{"compound": "LaPt2Si2", "space_group": "P4/nmm", "method": "r2SCAN", "electron occupation of the 3p subshell per silicon atom": 2.8, "occupied Si 3p band centre relative to EF [eV]": -3.96}
{"compound": "Mg2NiRuSb2", "space_group": "Ibam", "system": "Sb-121 Moessbauer spectrometry", "method": "r2SCAN", "Sb IS vs. InSb [mm/s]": 1.67, "eQV_zz(Sb) [mm/s]": 6.52, "main component Vzz of the EFG tensor at Sb [×10²¹ V/m²]": -14.9, "asymmetry parameter η of the Sb EFG tensor": 0.11}
{"compound": "C6H10CoN2O8", "space_group": "C2/c", "method": "r2SCAN+U+rVV10 shifted to the HSE06 gap", "static refractive index n(0)": 1.70, "electronic dielectric constant": 2.89, "index of refraction at 589 nm": 1.74, "optical birefringence (λ → ∞)": 0.300, "birefringence value (Δn) at λ = 589 nm": 0.339, "constringence": 21}
{"compound": "K3Sr(BO3)2", "space_group": "P-3m1", "method": "r2SCAN", "μ0M [T]": 0.060, "degree of spin polarisation at the Fermi energy [%]": -100}
{"compound": "Y2RuZn", "space_group": "P4/mmm", "system": "Ru-99 Moessbauer spectrometry", "method": "r2SCAN", "ruthenium isomer shift referenced to metallic ruthenium [mm/s]": -0.07, "eQV_zz(Ru) [mm/s]": -0.30, "main component Vzz of the EFG tensor at Ru [×10²¹ V/m²]": -3.88, "asymmetry parameter η of the Ru EFG tensor": 0.00}
{"compound": "Ba2ZnNbO6", "space_group": "Fm-3m", "method": "r2SCAN", "λ_dip (reflectance) [nm]": 630, "reflectance R(λ_dip) [%]": 1}
{"compound": "MgCuIn2", "space_group": "Cmcm", "method": "r2SCAN", "electron occupation of the 3d subshell per copper atom": 9.7, "occupied Cu 3d band centre relative to EF [eV]": -3.59, "electron occupation of the 5s subshell per indium atom": 1.2, "occupied In 5s band centre relative to EF [eV]": -5.95, "electron occupation of the 5p subshell per indium atom": 2.6, "occupied In 5p band centre relative to EF [eV]": -3.43}
{"compound": "Tl2UBr5Cl", "space_group": "I4mm", "method": "r2SCAN+rVV10", "calculated VBM–CBM gap [eV]": 0.69}
{"compound": "ScNiRh2", "space_group": "P4/mmm", "method": "r2SCAN", "C_abs/V of a small sphere in water (400–700 nm) [μm²/μm³]": 14, "C_abs/V of a small sphere in water (700–1350 nm) [μm²/μm³]": 3.4}
{"compound": "Rb2FeNpO6", "space_group": "Fm-3m", "method": "r2SCAN+U", "volume per atom [Å^3/atom]": 13.8}
{"compound": "Sr3RhSb2", "space_group": "Pnma", "method": "r2SCAN+rVV10", "electron occupation of the 4d subshell per rhodium atom": 8.8, "occupied Rh 4d band centre relative to EF [eV]": -1.62, "electron occupation of the 5s subshell per antimony atom": 1.7, "occupied Sb 5s band centre relative to EF [eV]": -8.97, "electron occupation of the 5p subshell per antimony atom": 4.5, "occupied Sb 5p band centre relative to EF [eV]": -2.11}
{"compound": "CuSb2Xe2F16", "space_group": "P21/c", "method": "r2SCAN+U+rVV10", "energy above the ground-state hull [meV per atom]": 1, "mass per unit volume [g/cm3]": 4.16, "spin-orbit-corrected formation energy per atom [eV atom⁻¹]": -1.884}
{"compound": "Sr2CuO2F", "space_group": "R-3m", "method": "r2SCAN", "band gap Eg neglecting spin-orbit coupling (r2SCAN) [eV]": 2.51}
{"compound": "Rb2WClF6", "space_group": "P1", "method": "r2SCAN+U", "splitting between the top valence band and the next same-spin band [eV]": 0.26, "depth of the opposite-spin valence-band top below the VBM [eV]": 0.26}
{"compound": "SrZnV(PO4)2", "space_group": "P-1", "method": "r2SCAN+U", "electron band mass [m0]": 0.53}
{"compound": "SrAuAl2", "space_group": "Cmcm", "method": "r2SCAN", "Sr 4d PDOS at EF (states/eV/Sr atom)": 0.44, "Au 5d PDOS at EF (states/eV/Au atom)": 0.068, "Al 3p PDOS at EF (states/eV/Al atom)": 0.35}
{"compound": "CaY2Ni4Ga2", "space_group": "C2/m", "method": "r2SCAN", "average QTAIM charge of Ca [e]": 1.36, "average QTAIM charge of Y [e]": 1.55, "average QTAIM charge of Ni [e]": -0.90, "average QTAIM charge of Ga [e]": -0.43}
{"compound": "Ca2SnTe4", "space_group": "Pnma", "system": "Sn-119 Moessbauer spectrometry", "method": "r2SCAN+rVV10", "Sn isomer shift δ (vs. CaSnO3 or SnO2) [mm/s]": 1.77, "quadrupole splitting (QS) at the Sn site [mm/s]": 0.11, "main component Vzz of the EFG tensor at Sn [×10²¹ V/m²]": -1.36, "asymmetry parameter η of the Sn EFG tensor": 0.19}
{"compound": "V4Pt2CN", "space_group": "P-3m1", "method": "r2SCAN", "elastic shear modulus [GPa]": 123, "Young's modulus [GPa]": 318, "Poisson's ratio (μ)": 0.29, "mass per unit volume [g/cm3]": 11.1, "bulk modulus (K) [GPa]": 249, "universal anisotropy factor AU": 0.05}
{"compound": "BiScSbO6", "space_group": "P-31c", "method": "r2SCAN", "electron occupation of the 6s subshell per bismuth atom": 1.5, "occupied Bi 6s band centre relative to EF [eV]": -8.71, "electron occupation of the 6p subshell per bismuth atom": 1.2, "occupied Bi 6p band centre relative to EF [eV]": -4.54, "electron occupation of the 3d subshell per scandium atom": 1.1, "occupied Sc 3d band centre relative to EF [eV]": -3.26}
{"compound": "CsLaS2", "space_group": "R-3m", "method": "r2SCAN+rVV10 shifted to the HSE06 gap", "static refractive index n(0)": 2.13, "electronic dielectric constant": 4.55, "index of refraction at 589 nm": 2.23, "optical birefringence (λ → ∞)": 0.077, "birefringence value (Δn) at λ = 589 nm": 0.095, "constringence": 15}
{"compound": "PtAuTeO6", "space_group": "C2/c", "method": "r2SCAN shifted to the HSE06 gap", "n (λ = 589 nm, E at 31° to a)": 2.16, "refractive index n for 589 nm light polarised at 35° to the c axis": 2.14, "b-axis refractive index at 589 nm": 2.45}
{"compound": "Ru2ZnSi", "space_group": "Cmcm", "method": "r2SCAN", "unscreened Drude ħω_p [eV]": 4.61, "lowest principal unscreened plasma frequency [eV]": 2.63, "energy of the lowest-lying plasmon [eV]": 20.62, "localised surface plasmon Q factor (−ε1/ε2) for 633 nm light": 0.05, "percentage of solar radiation absorbed by an opaque slab [%]": 42, "luminous transmittance of a 10 nm thick film [%]": 22}
{"compound": "K2MoO3S", "space_group": "C2/m", "method": "r2SCAN", "elastic constant C46 [GPa]": -3.5}
{"compound": "Ba5OSe4", "space_group": "I4", "method": "r2SCAN+rVV10", "calculated minimum vertical gap between the valence and conduction bands [eV]": 2.53}
{"compound": "RbZn4SbO7", "space_group": "P63mc", "system": "121Sb Mössbauer spectrum", "method": "r2SCAN", "Sb IS vs. InSb [mm/s]": 7.74, "eQV_zz(Sb) [mm/s]": -0.28, "main component Vzz of the EFG tensor at Sb [×10²¹ V/m²]": 0.63, "asymmetry parameter η of the Sb EFG tensor": 0.00}
{"compound": "PtCu14Zn", "space_group": "Amm2", "method": "r2SCAN", "Pt 5d PDOS at EF (states/eV/Pt atom)": 0.20, "Cu 3d PDOS at EF (states/eV/Cu atom)": 0.090, "Zn 3d PDOS at EF (states/eV/Zn atom)": 0.008}
{"compound": "Sr2MnMoN4", "space_group": "Pmmn", "method": "r2SCAN", "electron DOS mass mde [m0]": 2.1, "conduction band effective density of states Nc at 300 K [per cm³]": 7.9e+19, "energy of the next same-spin conduction band above the lowest conduction band [eV]": 0.44, "hole mass [m0]": 1.2, "hole density-of-states effective mass [m0]": 3.2, "Nv at 300 K [per cm³]": 1.4e+20}
{"compound": "C10H16O4S2", "space_group": "P-1", "method": "r2SCAN+rVV10 shifted to the HSE06 gap", "static refractive index n(0)": 1.69, "electronic dielectric constant": 2.86, "index of refraction at 589 nm": 1.71, "optical birefringence (λ → ∞)": 0.101, "birefringence value (Δn) at λ = 589 nm": 0.106, "constringence": 46}
{"compound": "NaSr3CoO6", "space_group": "R-3c", "method": "HSE06", "calculated minimum vertical gap between the valence and conduction bands [eV]": 2.15}
{"compound": "RhSn", "space_group": "P6/mmm", "method": "r2SCAN", "C_abs/V of a small sphere in water (400–700 nm) [μm²/μm³]": 19, "C_abs/V of a small sphere in water (700–1350 nm) [μm²/μm³]": 2.2}
{"compound": "ThPuO4", "space_group": "R-3m", "method": "r2SCAN", "site-resolved magnetic moment (Pu) [Bohr magnetons]": 3.67}